With hybrid DFT (HSE06), we obtain for a single indium vacancy near the interface of fully strained In0.5Ga0.5As on (001)-oriented InP (5.1 Å into the In0.5Ga0.5As from interface 1, at a site bonded to 4 As) (remark: one site in one model; this method missed its lab check) an isotropic 75As hyperfine parameter at the most spin-polarized atom in charge state -2 of 307.8 MHz.